In the lab, ZnS (F-43m) shows a band gap of 3.8 eV (zincblende, direct) and a band gap of 3.6 eV (sphalerite, at Γ).
Q: What does HSE give for cubic zinc monosulfide?
A: The theoretical lowest direct bandgap is 3.38 eV and the theoretical energy gap including spin-orbit interaction is 3.36 eV.

Q: What does r²SCAN give for ordered Hf₀.₂Ti₀.₈Fe (No. 123)?
A: The L* value is 81, the CIELAB a* is 1, the CIE 1976 b* coordinate is -1 and the CIELAB chroma is 2.

Task: estimate the r²SCAN result for CoMgSn₄ (No. 123).
Answer: theoretical band gap 0.0 eV

In the lab, LaAgOS (P4/nmm) shows a density of 6.3 g/cm³ (directly measured, not from X-ray cell, measured density).
Task: estimate the r²SCAN result for lanthanum silver oxysulfide (LaAgOS) (No. 100).
Answer: G 26.0 GPa, Young's modulus 70.1 GPa, Poisson's ratio ν 0.35, density 6.44 g cm⁻³, bulk modulus 73.6 GPa and universal elastic anisotropy (A_U) 2.3

Q: What does r2SCAN+rVV10 give for AuInS₂ (No. 4)?
A: The electron effective mass for density of states calculations is 0.91 m0, the effective DOS N_c (T = 300 K) is 2.2e+19 per cm³, the energy separation to the next conduction band is 1.17 eV, the effective mass of a hole (m*_h) is 0.72 m0, the density of states effective mass of holes is 2.0 m0 and the N_v at 300 K is 7.2e+19 per cm³.

Task: estimate the r²SCAN result for Ti3Rh2 (P4/mmm).
Answer: wavelength of the dip in reflectivity 560 nm and reflectivity at the dip 43 %

Task: estimate the r2SCAN+rVV10 result for K₂MgSe₄Si (No. 121).
Answer: mean Bader charge on potassium atoms 0.80 e, mean Bader charge on magnesium atoms 1.65 e, mean Bader charge on silicon atoms 2.17 e and mean Bader charge on selenium atoms -1.36 e

Q: What does r2SCAN+rVV10 give for C₆H₁₈O₈P₂Zn (No. 15)?
A: The E_hull is 42 meV atom⁻¹, the energy of cohesion is 4.29 eV/atom and the density is 1.81 g cm⁻³.

Task: estimate the r²SCAN result for Pd7InS2 (I4/mmm).
Answer: theoretical band gap 0.0 eV

Task: estimate the r2SCAN+U result for Cs2KMoF6 (Fm-3m).
Answer: V_zz at the Cs nucleus 0.00 ×10²¹ V/m², V_zz at the K nucleus 0.00 ×10²¹ V/m², V_zz at the Mo nucleus 0.00 ×10²¹ V/m², V_zz at the F nucleus 6.44 ×10²¹ V/m² and η_Q(F) 0.00

Task: estimate the r²SCAN result for Rh₃RuZn₂ (No. 123).
Answer: interband contribution to ε_2 at 0.5 eV 126, interband contribution to ε_2 at 0.75 eV 76, interband contribution to ε_2 at 1 eV 63, interband contribution to ε_2 at 1.25 eV 59, interband contribution to ε_2 at 1.5 eV 47 and interband contribution to ε_2 at 2 eV 30

Q: What does r²SCAN give for Li3Mn2TaS6 (C2/m)?
A: The 3d-projected electron count per Mn site in the occupied bands is 5.3, the band center ε_3d − E_VBM of occupied Mn states is -2.89 eV, the 5d-projected electron count per Ta site in the occupied bands is 3.4, the 3p-projected electron count per S site in the occupied bands is 5.0 and the band center ε_3p − E_VBM of occupied S states is -3.34 eV.

Task: estimate the r2SCAN+rVV10 result for As₂La₃P (No. 71).
Answer: K/G 1.60, longitudinal sound velocity 4.86 km/s, transverse speed of sound 2.83 km/s, average sound velocity 3.14 km/s, Debye temperature θ_D 305 K and minimum lattice thermal conductivity 0.62 W/(m K)

Task: estimate the r2SCAN+U+rVV10 result for Br₈In₃MnNa₃ (No. 166).
Answer: basal-plane hole effective mass 2.7 m0 and effective mass of holes in the c direction 0.33 m0

Task: estimate the r²SCAN result for CaGe₂Mg₂ (No. 129).
Answer: real part of the dielectric function at 633 nm 13 and optical dielectric constant (imaginary part, 633 nm) 10

Task: estimate the r²SCAN result for AlC₂Mo₄Zn (No. 187).
Answer: bulk modulus B_0 201 GPa

Task: estimate the r²SCAN result for FeLa₆ (No. 62).
Answer: ⟨V_Bader⟩(La) 36.6 Å3 and ⟨V_Bader⟩(Fe) 26.6 Å3

Task: estimate the r²SCAN result for Cl₄Cu₂Hg (No. 111).
Answer: mean atomic volume 24 Å³/atom

Q: What does r²SCAN give for RbAcPd6O8 (Pm-3)?
A: The optical absorption per unit volume of a small spherical particle in water between 400 and 700 nm is 22 μm²/μm³ and the optical absorption per unit volume of a small spherical particle in water between 700 and 1350 nm is 6.7 μm²/μm³.

Task: estimate the r²SCAN result for Zr2Pd2AlSb (I-42d).
Answer: 5s-projected electron count per Sb site in the occupied bands 1.5, band center ε_5s − E_VBM of occupied Sb states -9.93 eV, 5p-projected electron count per Sb site in the occupied bands 3.7 and band center ε_5p − E_VBM of occupied Sb states -3.22 eV

Task: estimate the r2SCAN+rVV10 shifted to the HSE06 gap result for La₃Rb₄S₈Y (No. 166).
Answer: RI at 589 nm (polarization ⊥ c) 2.27 and refractive index n_c at 589 nm 2.15

Q: What does r²SCAN give for Ir₂PdTi₃ (No. 123)?
A: The 3d-projected electron count per Ti site in the occupied bands is 2.8, the E_F-referenced center of mass of the occupied Ti 3d partial DOS is -2.53 eV, the 5d-projected electron count per Ir site in the occupied bands is 7.9, the E_F-referenced center of mass of the occupied Ir 5d partial DOS is -3.75 eV, the 4d-projected electron count per Pd site in the occupied bands is 9.3 and the E_F-referenced center of mass of the occupied Pd 4d partial DOS is -3.79 eV.

Q: What does r²SCAN give for Ba2Pt4In3Bi (P-4m2)?
A: The real part of the dielectric function at 633 nm is -11 and the optical dielectric constant (imaginary part, 633 nm) is 12.

Q: What does r²SCAN give for IrMnRh₂S₈ (No. 10)?
A: The mean atomic volume is 16 Å³/atom.